ωB97X-D3(BJ) predicts that the gas-phase reaction TiF₂I₂ + HF → TiF₃I + HI has a Ti-I distance (reacting bond in the first reactant) of 2.51 Å, a Ti-I Mayer bond order (reacting bond in the first reactant) of 1.25, a Hirshfeld charge on the Ti in the first reactant of 0.49 e, a H-F distance (reacting bond in the second reactant) of 0.93 Å and a H-F Mayer bond order (reacting bond in the second reactant) of 0.97.

HSE06 at r2SCAN's lattice gives a C substitutional on B next to a vacancy on the B sublattice in BN in #216 (charge +1, Cs symmetry, atom: the defect's C, with 4 N as neighbours) a single-atom (Einstein) wavenumber (stiffest axis, with all other atoms held) of 980 cm-1.

r2SCAN+rVV10 predicts that the reaction O-Sb(OEt)2* + Se(SiMe3)2 → O-Sb(OEt)(Se(SiMe3))* + SiMe3(OEt) (ligand swap with a co-reactant; following O-H* + Sb(OEt)3 → O-Sb(OEt)2* + EtOH; the grafted Sb is bonded to one O of the surface) on α-cristobalite SiO2(101) with 4.9 single silanols per nm² (1.63 nm² cell) has a Bader charge of the reacting Sb atom at the transition state of 1.85 e, a Bader charge of the reacting O atom at the transition state of -1.30 e, a Bader charge of the reacting Se atom at the transition state of -1.10 e and a Bader charge of the reacting Si atom at the transition state of 2.84 e.

r2SCAN gives a Pd interstitial defect in MgO (lowest-energy structure on the migration pathway) (remark: not checked against measurements) a relaxation volume (charge 0) of 32.7 Å³.

r2SCAN+rVV10 predicts that a top Co atom (originally bonded to 5 F) carrying 2 CH3 (the surface has 2 F fewer) on CoF₂ (110) (surface area of 1.25 nm² per cell) has a Bader charge of the Co atom of 1.11 e, a total Bader charge of the ligands of -0.81 e, an outward displacement of the Co atom of 1.80 Å, a length of the Co atom's shortest bond to the surface of 2.02 Å and a number of the Co atom's remaining bonds to the surface of 2.

DD-PBE0 on HSE06 geometries gives Si on Hf's site next to interstitial H in HfSiO4 in I41/amd (charge 0, spin 1/2, about C1 symmetry, nucleus: Hf with 8 O at 2.07 to 2.27 Å, 6.97 Å from the atom with the most spin) (remark: this charge is never the stable one) a net spin on the atom (in its Voronoi cell) of 0.001 electrons.

LAK with a full core hole on r2SCAN geometries gives an O atom (neighbours Ga at 1.89 Å (which has 4 O), Ga at 1.93 Å (4 O), Ga at 1.94 Å (4 O); 2.22 Å from the defect) at an O vacancy (charge +2; the missing O was bonded to 3 Ga; nearest metals Ga at 2.2 Å, Ga at 2.3 Å, Ga at 2.4 Å, Ga at 2.9 Å and Ga at 3.3 Å) in amorphous Ga-Zn oxide (Ga:Zn = 5:1) (1 eV broadening, energy scale calibrated to ZnO's measured peak) (remark: such values missed their lab check; a learned potential made the glass) an onset of the O K-edge absorption (where the cross-section reaches 0.25 Mb) of 532.86 eV, a centroid of the O K-edge absorption (over 528 to 548 eV) of 538.30 eV, a peak energy of the O K-edge absorption (1st of 2 peaks) of 534.3 eV and a peak energy of the O K-edge absorption (2nd of 2 peaks) of 544.1 eV.

ωB97M-V with measured sublimation enthalpies predicts that the reaction Pt(MeCp)(CH3)3(g) + 41/4 O2(g) → Pt(s) + 9 CO2(g) + 11/2 H2(g) + 5/2 H2O(g) (remark: this method missed its lab check) has a reaction enthalpy at 298 K of -44.12 eV.

PBEsol ΔSCF on r2SCAN+rVV10 geometries gives a C atom (in a molecule with no bond to the surface; bonded to H and 2 C) of intact adsorbed 2,2,6,6-tetramethyl-3,5-heptanedione (enol) on hydroxylated alpha-phase Al₂O₃ (0001) with 15.3 × 10¹⁴ bridging OH groups per cm² (adsorbate coverage of 0.73 per nm²) (remark: not checked against measurements) a core-level C 1s binding-energy shift (relative to C bonded to H and 2 C in gaseous Hthd) of -0.38 eV.

r2SCAN-D4//ωB97X-D3(BJ) gives the gas-phase ion-pair formation e⁻ + W(CO)4(NMe3) → W(CO)4⁻ + NMe3⁺ + e⁻ (remark: not checked against measurements) a thermochemical threshold energy at 0 K of 7.06 eV.

HSE06 on r2SCAN geometries predicts that an O atom (bonded to 1 In and 3 Zn; 2.82 Å from the defect) at interstitial H (charge +1; as a hydroxyl; nearest metals Zn at 2.4 Å, Zn at 2.4 Å, Zn at 2.6 Å, Ga at 2.8 Å and Zn at 2.8 Å) in a-InGaZnO (In:Ga:Zn = 1:3:6) (remark: such values missed their lab check; a learned potential made the glass; includes a lasting rearrangement of the glass) has a quadrupole coupling C_Q of ¹⁷O of -2.46 MHz.

r2SCAN on HSE06 geometries predicts that a C substitutional on O next to a C substitutional on O in monoclinic ZrO₂ in #14 (charge +1, spin 1/2, on the O site with 3 Zr at a mean 2.09 Å and the O site with 3 Zr at a mean 2.09 Å, about C1 symmetry, nucleus: Zr with 6 O at 2.06 to 2.22 Å and 1 C at 2.38 Å, 2.38 Å from the atom with the most spin) has a net spin on the atom (in its Voronoi cell) of 0.057 electrons.